DFT results

At the DFT-r2SCAN level, substitutional C on the Mg site in MgZn₃Se₄ in P4̄3m (chemically ordered alloy) (remark: this charge state isn't settled) shows a nearest-neighbour distance d_NN of C (neighbour: Se), charge -2 of 1.80 Å and an off-center displacement of C (charge state -2) of 2.98 Å.